Calculations on gaseous In(hmds) (name: (bis(trimethylsilyl)amido)indium) with G0W0@ωB97X-D3(BJ)//ωB97X-D3(BJ) (remark: not checked against measurements) yield an ionisation energy of occupied level 14, counted from the highest, degenerate levels grouped of 21.8 eV, an ionisation energy of occupied level 15, counted from the highest, degenerate levels grouped of 22.1 eV, an ionisation energy of occupied level 16, counted from the highest, degenerate levels grouped of 22.8 eV, an ionisation energy of occupied level 17, counted from the highest, degenerate levels grouped of 23.5 eV, an ionisation energy of occupied level 18, counted from the highest, degenerate levels grouped of 24.0 eV and an ionisation energy of occupied level 19, counted from the highest, degenerate levels grouped of 24.6 eV. Calculations on the Al-W pair (AlHf–WHf) in HfZrO4 (Pc, no. 7) (polar orthorhombic phase, Hf and Zr in alternate (001) planes, charge -1, spin 1, about C1 symmetry, nucleus: Hf with 7 O at 2.05 to 2.26 Å, 3.54 Å from the atom with the most spin) with DD-PBE0 on HSE06 geometries (remark: hardly checked against measurements for such a metal; the isotropic part lacks core polarization) yield an isotropic component of the ¹⁷⁷Hf hyperfine tensor of 3.82 MHz and a dipolar ¹⁷⁷Hf hyperfine coupling constant T (A∥ = a_iso + 2T) of 0.25 MHz.